We ran r2SCAN+rVV10 on the reaction Mo(NMe2)4 → C8H23MoN4* + H* (by C-H scission; Mo(NMe2)4 = tetrakis(dimethylamido)molybdenum) at a full inhibitor layer of aniline (bound by aniline → C6H6N* + ½ H2; 2.0 per nm²) on bare tungsten(110) (1.48 nm² cell) (remark: an unconfirmed saddle) and found that its Bader charge of the reacting W atom at the transition state is 0.20 e, its Bader charge of the reacting C atom at the transition state is 0.15 e and its Bader charge of the reacting H atom at the transition state is -0.15 e.